DFT results

When an O atom (bonded to 2 Si at 1.61 to 1.62 Å with an angle of 163°; 2.7 Å from the defect's centre; 0.6 Å into the amorphous Si4O5N2 from the interface) at a regular Si-Si bond with added O (charge 0; 0.9 Å into the Si from the interface) in a stack of Si(001) with an overlayer of Si4O5N2 is calculated with HSE06 ΔSCF (remark: atoms' shifts narrowly missed their lab check; one small model of the interface), the XPS binding-energy shift of O 1s from the same atom's defect-free value is 0.04 eV.
We ran r²SCAN ΔSCF on Zr_{Al}–Zr_{Al} in α-aluminum(III) oxide [R-3c, No. 167] (charge 0, atom: O with 2 Al at 1.83 Å and 2 Zr at 2.17 Å, 2.2 Å from the defect) (remark: such values missed their lab check; the ground state's spin is unsure) and found that its E_B(O 1s) − E_B(O 1s, perfect crystal) is -0.43 eV, its initial-state contribution to the O 1s core-level shift relative to the perfect crystal is -0.05 eV and its screening contribution to the O 1s binding-energy shift with respect to the pristine crystal is -0.38 eV.
We ran HSE06 ΔSCF on an O atom (bonded to 2 Si at 1.60 to 1.64 Å with an angle of 145°; 3.2 Å from the defect's centre; 0.8 Å into the amorphous SiO2 from the interface) at a Si dangling bond (backed by two Si and one Ge, a model of the Pb1 centre) (charge -1; 0.7 Å into the Si0.5Ge0.5 from the interface) in a stack of SiO2/Si0.5Ge0.5(001) system with the in-plane lattice parameter fixed to that of Si (remark: atoms' shifts narrowly missed their lab check; one small model of the interface; the alloy is an ordered stand-in) and found that its XPS binding-energy shift of O 1s from the same atom's defect-free value is -0.72 eV.
When an O atom (bonded to 1 B at 1.35 Å and 1 Si at 1.67 Å with an angle of 136°; bonded to the added B; 0.3 Å into the Si from the Si/SiO2 interface at the channel's lower face) at a Si dangling bond (backed by two Si and one O) with B in place of the Si (charge 0; 1.0 Å into the Si from the Si/SiO2 interface at the channel's lower face) in a stack of La-doped HfO2/SiO2/Si(001) is calculated with HSE06 ΔSCF (remark: atoms' shifts narrowly missed their lab check; one small model of the interface), the XPS binding-energy shift of O 1s from the same atom's defect-free value is 0.45 eV.
When an O atom (in C8H21HfO4; bonded to H, C and Hf) of reacted Hf(OEt)4 (turned into C8H21HfO4 (with H from the slab, on Ru)) on Ru(0001) with 1 ML of H in fcc sites (0.63 nm⁻² coverage) is calculated with PBEsol ΔSCF on r²SCAN+rVV10 geometries (remark: not checked against measurements; other products may be lower), the core-level O 1s binding-energy shift (relative to O bonded to C and Hf in gaseous Hf(OEt)4, a mean over 4 such atoms, after adding the adsorbate-free surface's work function) is 1.50 eV.
When an O atom (neighbours Ga at 1.91 Å (which has 3 O), In at 2.10 Å (5 O), In at 2.20 Å (5 O); 3.1 Å from the defect) at an O vacancy with one H 2.0 Å away (charge -1; as H on metal; the missing O was bonded to 1 In, 1 Ga and 1 Zn; the metals nearest to the vacant site are Zn at 1.6 Å, Ga at 1.7 Å, In at 2.3 Å, Zn at 3.4 Å and In at 3.4 Å) in a-InGaZnO (In:Ga:Zn = 5:1:6) is calculated with r²SCAN ΔSCF (remark: not checked against measurements; a learned potential made the glass; it may ionize in a larger cell; metals trap two of the electrons, and in HSE06 such forms are almost never as stable as charge +1; without the cell's charged background, about 0.2 eV higher per unit of positive charge), the O 1s core-level binding energy shift relative to the O average in the defect-free film is -0.65 eV.
We ran LAK ΔSCF on r²SCAN geometries on an O atom (of a hydroxyl; neighbours Zn at 2.01 Å (which has 4 O), Zn at 2.03 Å (3 O), Zn at 2.06 Å (4 O); H at 0.980 Å; 0.98 Å from the defect) at interstitial H (charge -1; as a hydroxyl; nearest metals Zn at 2.4 Å, Zn at 2.5 Å, Zn at 2.5 Å, Zn at 2.6 Å and Ga at 2.8 Å) in amorphous GaZnO_x (Ga/Zn = 1/5) (remark: a learned potential made the glass; metals trap two of the electrons, and in HSE06 such forms are almost never as stable as charge +1; includes a lasting rearrangement of the glass; without the cell's charged background, about 0.2 eV higher per unit of positive charge) and found that its O 1s core-level binding energy shift relative to the O average in the defect-free film is 1.52 eV.
When an O atom (bonded to C; O-C 1.14 Å; one of 2 alike) of intact adsorbed dicobalt hexacarbonyl tert-butylacetylene on clean β-Si3N4(0001) surface (0.67 nm⁻² coverage) is calculated with r²SCAN ΔSCF on r²SCAN+rVV10 geometries (remark: not checked against measurements; the surface is metastable, as it has a lower form; partly dissociated, with a bond stretched by over 18%; at best metastable, as a reacted form is lower; a bond of the surface opens; less sure, as electrons probably drifted into a level that the hole pulls down), the core-level O 1s binding-energy shift (relative to O bonded to C in gaseous CCTBA) is -0.55 eV and the final-state (screening) part of the O 1s shift (relative to O bonded to C in gaseous CCTBA) is -1.14 eV.
We ran r²SCAN ΔSCF on r²SCAN+rVV10 geometries on a surface O atom (bonded to H and 2 La, and to Zr of the adsorbate; 0.1 Å above the adsorbate-free surface's top heavy atom) beside the adsorbed product of the step O-H* + Zr(NMe2)4 → O-Zr(NMe2)3* + HNMe2 on hexagonal La2O3(0001) hydroxylated to 10.0 OH groups/nm² (0.83 nm⁻² coverage) (remark: its lab check passed, but had no case like this; one of several forms of this termination; the surface is metastable, as it has a lower form; the substrate's O line converged slowly; the product may have lower forms; a little less sure, as it converged slowly) and found that its oxygen 1s core-electron binding energy shift (ΔCEBE) from the same level in the substrate is 2.67 eV and its final-state contribution to the O 1s core-level shift relative to the substrate peak is 1.28 eV.
When an O atom (neighbours Ga at 1.83 Å (which has 4 O), Ga at 1.85 Å (4 O), In at 2.53 Å (6 O); 2.79 Å from the defect) at an O vacancy (charge +2; the missing O was bonded to 1 In and 3 Ga; nearest metals Ga at 1.8 Å, Ga at 2.3 Å, In at 2.8 Å, Ga at 3.2 Å and Ga at 3.5 Å) in amorphous In-Ga oxide (In:Ga = 1:2) is calculated with r²SCAN ΔSCF (remark: not checked against measurements; a learned potential made the glass; without the cell's charged background, about 0.2 eV higher per unit of positive charge), the O 1s core-level binding energy shift relative to the O average in the defect-free film is -0.19 eV.
When H_{i}–Y_{Zr} in zircon (ZrSiO4) (charge 0, atom: O with 1 H at 0.99 Å, 1 Si at 1.70 Å, 1 Zr at 2.33 Å and 1 Y at 2.52 Å, 1.0 Å from the defect) is calculated with r²SCAN ΔSCF (remark: such values missed their lab check), the E_B(O 1s) − E_B(O 1s, perfect crystal) is 2.43 eV, the initial-state contribution to the O 1s core-level shift relative to the perfect crystal is 1.81 eV and the screening contribution to the O 1s binding-energy shift with respect to the pristine crystal is 0.62 eV.
We ran r²SCAN ΔSCF on HSE06 geometries on an O atom (bonded to 1 C at 1.42 Å and 1 Si at 1.61 Å with an angle of 121°; bonded to the added C; 3.9 Å into the amorphous SiO2 from the interface) at an O dangling bond (backed by one Si) with added CH3 (charge 0; 4.8 Å into the amorphous SiO2 from the interface) in a stack of Si(001) with an overlayer of SiO2 (remark: atoms' shifts narrowly missed their lab check; one small model of the interface) and found that its ΔE_B(O 1s) referenced to the average line position inside the a-SiO2 layer without the defect is -0.30 eV.
We ran HSE06 ΔSCF on r²SCAN geometries on an O atom (neighbours Zn at 1.95 Å (which has 4 O), Zn at 1.98 Å (3 O), In at 2.08 Å (5 O), Zn at 2.23 Å (5 O); 2.74 Å from the defect) at an O vacancy with one H 4.2 Å away (charge -1; as H on metal; the missing O was bonded to 2 In, 1 Ga and 1 Zn; the metals nearest to the vacant site are In at 1.6 Å, In at 2.0 Å, Zn at 2.2 Å, Ga at 3.3 Å and Ga at 3.4 Å) in InGaZnO4 (amorphous) (remark: not checked against measurements; a learned potential made the glass; metals trap two of the electrons, and in HSE06 such forms are almost never as stable as charge +1; without the cell's charged background, about 0.2 eV higher per unit of positive charge) and found that its O 1s core-level binding energy shift relative to the O average in the defect-free film is -0.37 eV.
We ran r²SCAN ΔSCF on an O atom (neighbours In at 2.11 Å (which has 6 O), In at 2.21 Å (5 O), In at 2.29 Å (5 O), In at 2.38 Å (4 O); 2.97 Å from the defect) at an O vacancy holding one H (charge -1; as H on metal; the missing O was bonded to 4 In; nearest metals In at 1.9 Å, In at 2.2 Å, In at 2.4 Å, In at 2.4 Å and In at 3.4 Å) in In2O3 (amorphous) (remark: not checked against measurements; a learned potential made the glass; it may ionize in a larger cell; metals trap two of the electrons, and in HSE06 such forms are almost never as stable as charge +1; includes a lasting rearrangement of the glass; without the cell's charged background, about 0.2 eV higher per unit of positive charge) and found that its O 1s core-level binding energy shift relative to the O average in the defect-free film is -0.25 eV.
When an O atom (bonded to 1 Si at 1.60 Å and 1 Sb at 2.01 Å with an angle of 112°; bonded to the added Sb; 2.9 Å into the amorphous SiO2 from the interface at the Si face (0001) of 4H-SiC) at a Si dangling bond (backed by three O) with Sb in place of the Si (charge 0; 4.8 Å into the amorphous SiO2 from the interface at the Si face (0001) of 4H-SiC) in a stack of SiO2 on the polar faces of 4H-SiC is calculated with PBEsol ΔSCF on HSE06 geometries (remark: atoms' shifts narrowly missed their lab check; one small model of the interface), the XPS binding-energy shift of O 1s from the same atom's defect-free value is -0.95 eV, the contribution of initial-state effects to the oxygen 1s XPS shift compared with the same atom without the defect is -0.36 eV and the final-state component of the O 1s CLS vs. the same atom in the defect-free cell is -0.59 eV.
When an O atom (bonded to 2 Si at 1.71 to 1.76 Å and 1 Zr at 2.16 Å; 1.5 Å from the defect's centre; 0.7 Å into the amorphous SiO2 from the interface) at an O vacancy (charge +2; 0.3 Å into the amorphous Hf0.5Zr0.5O2 from the interface) in a stack of amorphous Hf0.5Zr0.5O2 on amorphous SiO2 is calculated with PBEsol ΔSCF on HSE06 geometries (remark: atoms' shifts narrowly missed their lab check; one small model of the interface; includes a wider rearrangement of the stack; atoms move off their sites; includes this model's interface dipole), the ΔE_B(O 1s) referenced to the average line position inside the a-Hf0.5Zr0.5O2 layer without the defect is 3.44 eV, the initial-state contribution to the O 1s core-level shift relative to the mean line position inside defect-free amorphous Hf0.5Zr0.5O2 is 2.29 eV and the O 1s final-state shift, referenced to the mean peak position in the interior of the pristine amorphous Hf0.5Zr0.5O2 is 1.15 eV.
We ran PBEsol ΔSCF on r²SCAN geometries on O_{As}–C_{As} in zinc blende aluminium arsenide (charge 0, atom: O with 3 Al at 1.92 to 1.93 Å, part of the defect) (remark: such values missed their lab check; one k-point can split like atoms by about 0.3 eV) and found that its O 1s core-level shift with respect to O_As in the +1 charge state is -0.26 eV.
We ran HSE06 ΔSCF on r²SCAN geometries on an O atom (of a hydroxyl; neighbours In at 2.25 Å (which has 3 O), In at 2.27 Å (6 O), In at 2.34 Å (6 O); H at 0.986 Å; 0.99 Å from the defect) at interstitial H (charge -1; as a hydroxyl; nearest metals In at 2.3 Å, Zn at 2.5 Å, In at 2.5 Å, In at 2.7 Å and Zn at 3.0 Å) in a-InGaZnO (In:Ga:Zn = 5:1:3) (remark: a learned potential made the glass; metals trap two of the electrons, and in HSE06 such forms are almost never as stable as charge +1; includes a lasting rearrangement of the glass; without the cell's charged background, about 0.2 eV higher per unit of positive charge) and found that its O 1s core-level binding energy shift relative to the O average in the defect-free film is 1.08 eV.
When an O atom (bonded to 1 Al at 1.82 Å and 2 Zr at 2.09 to 2.11 Å; 2.4 Å from the defect's centre; at the interface) at an O vacancy (charge +1; spin moment 1 μB; 1.8 Å into the amorphous ZrO2 from the interface) in a stack of amorphous ZrO2 on amorphous Al2O3 is calculated with r²SCAN ΔSCF on HSE06 geometries (remark: atoms' shifts narrowly missed their lab check; one small model of the interface; the mean of any spin-split line), the XPS binding-energy shift of O 1s from the same atom's defect-free value is 0.57 eV.
When La_{Hf}–Al_{Zr} in ordered Hf0.5Zr0.5O2 [Pc, No. 7] (polar orthorhombic phase, Hf and Zr in alternate (001) planes, charge -2, atom: O with 1 Al at 1.81 Å, 1 Zr at 2.06 Å and 1 La at 2.41 Å, 1.8 Å from the defect) is calculated with PBEsol ΔSCF on r²SCAN geometries (remark: such values missed their lab check), the ΔE_B(O 1s) relative to the same site in the perfect lattice is -0.64 eV and the O 1s BE shift referenced to the mean over O sites in the pristine host is -0.86 eV.
We ran r²SCAN ΔSCF on an O atom (neighbours Ga at 1.84 Å (which has 4 O), Ga at 1.86 Å (4 O), In at 2.24 Å (5 O); 2.74 Å from the defect) at an O vacancy holding one H (charge +1; as H on metal; the missing O was bonded to 2 In and 1 Ga; nearest metals In at 1.9 Å, In at 2.1 Å, Ga at 2.8 Å, Zn at 3.3 Å and Ga at 3.4 Å) in a-InGaZnO (In:Ga:Zn = 1:3:2) (remark: not checked against measurements; a learned potential made the glass; without the cell's charged background, about 0.2 eV higher per unit of positive charge) and found that its O 1s core-level binding energy shift relative to the O average in the defect-free film is 0.42 eV.
When an O atom (neighbours In at 2.14 Å (which has 5 O), In at 2.24 Å (6 O), In at 2.26 Å (5 O), In at 2.30 Å (6 O)) in a-InGaZnO (In:Ga:Zn = 2:1:3) (defect-free, melt-quenched sample 4) is calculated with LAK ΔSCF on r²SCAN geometries (remark: not checked against measurements; a learned potential made the glass), the O 1s core-level binding energy shift relative to the O average in the defect-free film is -0.04 eV.
When V_{O}–Y_{Ge} in alpha-quartz germanium(IV) oxide [P3121, No. 152] (charge +1, atom: O with 1 Ge at 1.71 Å and 1 Y at 2.07 Å, 2.1 Å from the defect) is calculated with r²SCAN ΔSCF (remark: such values missed their lab check), the E_B(O 1s) − E_B(O 1s, perfect crystal) is -1.09 eV, the initial-state contribution to the O 1s core-level shift relative to the perfect crystal is -0.94 eV and the screening contribution to the O 1s binding-energy shift with respect to the pristine crystal is -0.15 eV.
We ran r²SCAN ΔSCF on an O atom (neighbours In at 2.06 Å (which has 6 O), In at 2.11 Å (5 O), In at 2.13 Å (7 O)) in amorphous InGaO_x (In/Ga = 2/1) (defect-free, melt-quenched sample 3) (remark: not checked against measurements; a learned potential made the glass) and found that its O 1s core-level binding energy shift relative to the O average in the defect-free film is -0.69 eV.
When an added O atom (bonded to 3 Hf at 2.07 to 2.11 Å; 3.8 Å into the monoclinic HfO2(010) from the electrode's outer plane) at interstitial O (3.8 Å into the monoclinic HfO2(010) from the electrode's outer plane) in a stack of Mo(110)/m-HfO2(010)/Mo(110) stack with 5.6 extra O atoms per nm² is calculated with r²SCAN ΔSCF (remark: atoms' shifts narrowly missed their lab check; one small model of the interface; includes a wider rearrangement of the stack; atoms move off their sites; the shift's zero is unsure by a few tenths of an eV), the O 1s BE shift (zero at the mean line of defect-free monoclinic HfO2(010), 3–5.5 Å from the metal) is -0.27 eV.
We ran HSE06 ΔSCF on r²SCAN geometries on an O atom (neighbours Zn at 1.91 Å (which has 4 O), Zn at 2.05 Å (5 O), In at 2.16 Å (5 O), In at 2.42 Å (5 O); 2.99 Å from the defect) at an O vacancy holding two H (charge 0; as two H on metals; the missing O was bonded to 2 In and 2 Zn; nearest metals Zn at 1.8 Å, In at 2.2 Å, In at 2.4 Å, Zn at 2.6 Å and Ga at 3.3 Å) in a-InGaZnO (In:Ga:Zn = 1:1:2) (remark: not checked against measurements; a learned potential made the glass) and found that its O 1s core-level binding energy shift relative to the O average in the defect-free film is -0.69 eV.
We ran PBEsol ΔSCF on HSE06 geometries on an O atom (bonded to 2 Ga at 1.82 Å and 1 Zn at 1.92 Å; 3.0 Å from the defect's centre; 2.5 Å into the amorphous InGaZnO4 from the interface) at an O vacancy with added S (charge 0; 2.6 Å into the amorphous InGaZnO4 from the interface) in a stack of amorphous Al2O3 on amorphous InGaZnO4 (remark: atoms' shifts narrowly missed their lab check; one small model of the interface) and found that its ΔE_B(O 1s) referenced to the average line position inside the a-InGaZnO4 layer without the defect is 0.37 eV, its initial-state contribution to the O 1s core-level shift relative to the mean line position inside defect-free amorphous InGaZnO4 is -0.13 eV and its O 1s final-state shift, referenced to the mean peak position in the interior of the pristine amorphous InGaZnO4 is 0.50 eV.
We ran r²SCAN ΔSCF on HSE06+D3(BJ) geometries on an O atom (bonded to 3 Hf at 1.97 to 2.07 Å; 2.5 Å from the defect's centre; 6.5 Å into the amorphous HfO2 from the other interface) at an O vacancy (charge 0; 5.1 Å into the amorphous HfO2 from the interface) in a stack of single-layer MoS2 with an amorphous HfO2 overlayer (remark: atoms' shifts narrowly missed their lab check; one small model of the interface) and found that its XPS binding-energy shift of O 1s from the same atom's defect-free value is 0.05 eV.
When an O atom (bonded to 3 Hf at 1.99 to 2.07 Å; 3.7 Å from the defect's centre; 3.3 Å into the amorphous HfO2 from the other interface) at an O vacancy (charge 0; 5.5 Å into the amorphous HfO2 from the interface) in a stack of all-amorphous HfO2-on-SiO2 stack is calculated with r²SCAN ΔSCF on HSE06 geometries (remark: atoms' shifts narrowly missed their lab check; one small model of the interface), the XPS binding-energy shift of O 1s from the same atom's defect-free value is -0.04 eV.
When an O atom (bonded to Ru) of intact adsorbed RuO4 on bare Pt(111) (coverage 0.94 per nm²) is calculated with r²SCAN ΔSCF on r²SCAN+rVV10 geometries (remark: not checked against measurements; a charge-transfer final state, so the main line may lie higher), the O 1s BE shift (after adding the work function of the surface without adsorbates, reference: O attached to Ru in RuO4 vapor) is -4.50 eV and the O 1s BE shift due to final-state effects, referenced to O bound to Ru in RuO4 vapor (WF of the adsorbate-free surface added to the BE) is -3.74 eV.
We ran PBEsol ΔSCF on r²SCAN+rVV10 geometries on an O atom (bonded to H and C; donating an H bond to O) of intact adsorbed acetylacetone (enol) on unpassivated diamond (100) 2×1 with symmetric dimers (0.99 nm⁻² coverage) (remark: not checked against measurements; at best metastable, as a reacted form is lower) and found that its O 1s BE shift vs. O bound to H and C in Hacac vapor is -1.28 eV.
We ran r²SCAN ΔSCF on an O atom (neighbours In at 2.05 Å (which has 6 O), In at 2.10 Å (5 O), In at 2.10 Å (5 O); 2.07 Å from the defect) at an O vacancy (charge +2; the missing O was bonded to 3 In; nearest metals In at 1.8 Å, In at 2.4 Å, In at 2.5 Å, In at 3.2 Å and In at 3.3 Å) in amorphous In-Ga-Zn oxide (In:Ga:Zn = 10:1:1) (remark: not checked against measurements; a learned potential made the glass; without the cell's charged background, about 0.2 eV higher per unit of positive charge) and found that its O 1s core-level binding energy shift relative to the O average in the defect-free film is 0.45 eV.